Calculated properties

Within PBEsol on HSE06 geometries, a lithium–vacancy defect pair (Li<sub>Ga</sub>–V<sub>O</sub>) in monoclinic gallium oxide (charge +2, spin 1, on the Ga site with 4 O at a mean 1.84 Å and the O site with 3 Ga at a mean 1.91 Å, about Cs symmetry, nucleus: Ga with 4 O at 1.82 to 1.86 Å, 3.3 Å from the atom with the most spin) is found to have a ⁶⁹Ga quadrupolar coupling constant C<sub>Q</sub> of -19.2 MHz and a local spin population from Voronoi analysis of -0.002 electrons. Within r2SCAN meta-GGA, a Ga atom (bonded to 4 O; 3.43 Å from the defect) at interstitial H (charge -1; as a hydroxyl; nearest metals Zn at 2.4 Å, Zn at 2.4 Å, Zn at 2.5 Å, Zn at 2.6 Å and Ga at 2.7 Å) in amorphous oxide of Ga and Zn in the atomic ratio 1:1 (remark: not checked against measurements; a learned potential made the glass; metals trap two of the electrons; includes a lasting rearrangement of the glass; without the cell's charged background, about 0.2 eV higher per unit of positive charge; with the core hole its sign may differ) is found to have an initial-state Ga 1s core-level binding energy shift relative to the Ga average in the defect-free film of 0.21 eV and an initial-state gallium 1s core-electron binding energy minus that of the same atom without the defect of -0.15 eV. SiH<sub>3</sub>SiH<sub>2</sub> on Br-precovered Mo(321) (6.3 Br/nm²) (supercell area of 1.11 nm²) was studied in optB88-vdW//rev-vdW-DF2 (remark: the same calculation in rev-vdW-DF2 missed its lab check on clean surfaces; the layer rearranges into a higher form than its reference, and a lower one may exist; an adsorbate has partly split; an adsorbed state may be short-lived), where its change in E<sub>ads</sub> with respect to the pristine surface (positive = less strongly bound) equals 1.85 eV. Within LC-ωPBE-D3(BJ)/SMD//B3LYP-D4, acid attack by aqueous H<sub>3</sub>O⁺ on the silicon nitride model cluster Si(OH)<sub>3</sub>-NHSiH<sub>3</sub> with hydrolysis of its Si–N bond (no additional explicit H2O molecules, 1 mol/L etchant, associative route) (remark: this method missed its lab check; with so few waters the barrier may be far off; ωB97M-V's Si-N barriers are far below those from measured etch rates) is found to have an overall free-energy barrier ΔG‡ (25 °C, largest climb from the reactants or any earlier minimum) of 59.1 kJ/mol and a log10(k<sub>Eyring</sub>/s⁻¹) per bond at 25 °C with 1 mol/L etchant of 2.4. Within DD-PBE0, interstitial F in amorphous In-Zn-O with an In/Zn atomic ratio of 2/1 (site where it relaxes to a fluoride ion in charge state -1, d(F–Zn) = 2.07, 2.49 Å, d(F–In) = 2.12 Å, E<sub>F</sub> = E<sub>CBM</sub>, μ_F = ½E(F<sub>2</sub>)) (remark: a learned potential made the glass; not checked against measurements; one site in one model; includes a lasting rearrangement of the glass) is found to have a defect formation energy, q = -1 of -3.38 eV. *SiCl<sub>2</sub> → *SiCl + *Cl on the Co/Si-terminated CoSi<sub>2</sub>(110) facet was studied in harmonic transition-state theory on rev-vdW-DF2 (remark: this method missed its lab check on barriers), where its log10 of the forward rate constant in s⁻¹ at 200 °C equals 9.2, its log10 of the forward rate constant in s⁻¹ at 300 °C equals 9.9, its log10 of the forward rate constant in s⁻¹ at 400 °C equals 10.3, its log10(k<sub>rev</sub>/s⁻¹) at 300 °C, per site at unit coverages equals 5.8 and its base-10 logarithm of the reactive sticking coefficient at 300 °C equals 0.0. Within r2SCAN+rVV10 with HSE06 band edges, gallium on the antimony site (Ga<sub>Sb</sub>) in BiSbTe<sub>3</sub> [P2/m, No. 10] (chemically ordered alloy, growth conditions giving the lowest formation energy, Δμ(Ga) = -0.88 eV, Δμ(Sb) = -0.26 eV with respect to elemental Ga and Sb) (remark: an unsure finite-size correction; not checked against measurements) is found to have a ΔE<sub>f</sub>(q = 0) with the Fermi energy at the VBM of 0.60 eV and a ΔH<sub>f</sub> (E<sub>F</sub> = E<sub>VBM</sub> + E<sub>g</sub>/2) of 0.60 eV. the Σ5 (310) symmetric tilt grain boundary about the [001] axis in L12 Al<sub>3</sub>Sc, with Ni substituting for Sc (solute coverage 0.95 atoms/nm²) was studied in r2SCAN + Landauer transport (remark: this method missed its lab check on pure metals' clean boundaries; may not be converged), where its solute-induced increase in specific grain boundary resistance equals 0.3 fΩ m², its Sharvin-corrected specific resistance equals 2.09 fΩ m², its electron reflection coefficient R (mean) equals 54.8 % and its Landauer conductance per unit area equals 0.2619 ×10¹⁵ S/m². Within PBEsol on HSE06 geometries, an O vacancy with added N (charge +1; 0.1 Å into the amorphous In3GaZn2O8 from the interface; nearest its centre are N at 0.0 Å, O at 1.5 Å and Al at 1.9 Å) in a stack of a-Al<sub>2</sub>O<sub>3</sub>/a-In<sub>3</sub>GaZn<sub>2</sub>O<sub>8</sub> stack (remark: atoms' shifts narrowly missed their lab check; one small model of the interface) is found to have a defect-induced initial-state O 1s binding-energy shift for one atom 2.7 Å from the defect center (3rd highest value among 3 site types at that distance) of 0.05 eV, an initial-state O 1s core-electron binding energy shift (ΔCEBE) induced by the defect on one atom lying 2.7 Å from its centre, the 2nd of 3 classes at that radius from highest to lowest value of 0.48 eV, a change in O 1s binding energy on introducing the defect (initial-state model, single-atom value, highest among 3 kinds of site 2.7 Å from the defect centre) of 0.55 eV, an initial-state O 1s XPS shift produced by the defect at a single atomic site 2.9 Å from its center of 0.27 eV, a defect-induced O 1s BE shift without final-state effects (mean of 2 atoms 3.0 Å from the defect center) of 0.23 eV and an initial-state O 1s XPS shift produced by the defect at a single atomic site 3.3 Å from its center of 0.32 eV. A Zn atom (bonded to 4 O; 2.59 Å from the defect) at interstitial H (charge -1; as H on metal; nearest metals Ga at 1.8 Å, In at 2.1 Å, Ga at 2.5 Å, Zn at 2.6 Å and Ga at 2.6 Å) in amorphous In-Ga-Zn-O (In:Ga:Zn = 1:3:2) was studied in HSE06 on r2SCAN geometries (remark: such values missed their lab check; a learned potential made the glass; usually not the lowest form at this charge), where its ⁶⁷Zn NQCC (C_Q) equals 14.8 MHz. a Si vacancy with added H near the interface of nitrided SiO2 on 4H-SiC(11-20) (2.2 Å into the 4H-SiC from interface 1) was studied in HISS (remark: one site in one model; the defect moves or rebonds away from this site; includes a wider rearrangement of the stack; a broken-symmetry spin state; not checked against measurements), where its ΔE<sub>pass</sub> (molecular H<sub>2</sub> reference, E<sub>F</sub> at 4H-SiC midgap, negative if exothermic) equals -1.44 eV. Within LDA on r2SCAN+rVV10 geometries, a free-standing 4-cation-layer film of hexagonal P-3m1 La<sub>2</sub>O<sub>3</sub> with (0001) faces (planes indexed in a 3.9 × 3.9 × 6.1 Å lattice, (2×2) surface mesh, loading of 1 H<sub>2</sub>O/53 Å² on each face) (remark: not checked against measurements; it may have no barrier to the lower form; sensitive to the arrangement of H; only metastable) is found to have a magnitude of the vacuum-level step across the film of 0.00 eV.